[vdW-DF-cx] chalcopyrite CdGeP₂: effective mass of electrons = 0.06 m_e
[r2SCAN+D3(BJ)] AuCuO4F2 (space group C2): effective mass of electrons = 0.97 m_e
[GLLB-SC] Sn₄Ge₄Te₉S₃ (space group P1): effective mass of electrons = 0.32 m_e
[LDA] thallium tin chloride Tl₂SnCl₆ (space group I4/mmm): effective mass of electrons = 0.44 m_e
[r2SCAN+D3(BJ)] Cd₃SeS₂ (space group Imm2): effective mass of electrons = 0.13 m_e
[PBE] indium gallium aluminum arsenide InGaAlAs₃ (space group Imm2): effective mass of electrons = 0.04 m_e
[LDA] MoSSe (space group P6₃mc), 2D form, layer count 1: effective mass of electrons = 0.54 m_e
[PBEsol] 3R-MoS₂, 2D form, 3 layers thick: effective mass of electrons = 0.44 m_e
[PBE] Rb₂SnBr₃I₃ (space group Fmm2) (remark: doubtful: the gap is so narrow that the bands may be inverted): effective mass of electrons = 0.22 m_e
[PBE] Cu2InAlO4 (space group C2/m): effective mass of electrons = 0.50 m_e
[r2SCAN+D3(BJ)] HfPtS2Se2 (space group Pm), sheet, 2 layers: effective mass of electrons = 0.44 m_e
[RPBE] magnesium lanthanum tantalum oxide Mg₂LaTaO₆ (space group R3̄): effective mass of electrons = 1.56 m_e